HSE06 hybrid DFT gives VGa (Cmcm, #63) (+1.5% (001) biaxial strain) a lowest optical phonon at the zone centre (negative if imaginary) of -105.4 cm⁻¹. r2SCAN meta-GGA predicts that ZnVF6 (R-3m) has a volume of 10.8 Å³/atom. DFT (PBEsol) predicts that MgSn5 (P-62m, #189) (+2.25% uniaxial deformation along [0001], cell otherwise fixed) has a density of states within about 0.2 eV of the Fermi level of 0.505 states/eV per atom and a uniaxial stress, positive in tension of 1.793 GPa. DFT (PBEsol) predicts that Y2NBi (P4/nmm, #129) (+2% (110) biaxial strain) has a volume of 23.5 Å³/atom. HSE06 hybrid DFT gives ScInS2 (R3m) (-1.2% biaxial strain in the (0001) plane) a calculated smallest direct gap of 2.138 eV, an energy relative to the unstrained cell of 2.470 meV/atom and a mean in-plane stress, positive in tension of -1.346 GPa. r2SCAN meta-GGA predicts that Y2Cu3Si (R-3m) has a density of 6.569 g/cm³, a mean distance to the nearest neighbour of 2.742 Å, a lattice constant a of 5.235 Å, a lattice constant c of 12.67 Å and a mean distance from the Cu site to its 12 nearest neighbours of 2.832 Å. DFT-LDA gives SrCa2Ga (P4mm) a density of states within about 0.2 eV of the Fermi level of 0.841 states/eV per atom and a mean Fermi velocity of 3.134 10⁵ m/s. PET-OMat-S (machine-learned potential) gives B2PSb (R3m, #160) (+3% (0001) biaxial strain) a mean lattice thermal conductivity at 300 K of 85.84 W/(m K), a lattice thermal conductivity across the c axis at 300 K of 83.35 W/(m K), a lattice thermal conductivity along the c axis at 300 K of 90.82 W/(m K) and a mean lattice thermal conductivity at 300 K with a single isotope of each element of 92.76 W/(m K).